DFT results

DFT (r2SCAN) gives Os2BeSi2 in I4/mmm a density ρ of 12.18 g/cc, a cohesive energy of 6.26 eV atom⁻¹ and a density of states at the Fermi level of 0.10 per eV per atom.

DFT (r2SCAN) predicts that BaAg in Pnma has a density ρ of 5.63 g/cc, an energy above the convex hull of competing phases of -21 meV/atom, a cohesive energy of 2.72 eV atom⁻¹ and a density of states at the Fermi level of 0.66 per eV per atom. In the lab, it shows a density of 5.68 g/cm³ (FeB type, X-ray diffraction).